Fe (space group Fm-3m), +1.5% uniaxial strain along [111] | rMS-RPBEl (remark: doubtful) | magnetic moment: 2.7 μ_B/atom; vs observed: unstrained Fe (phase not stated): saturation moment per atom 2.2 μB (300 K, bulk value)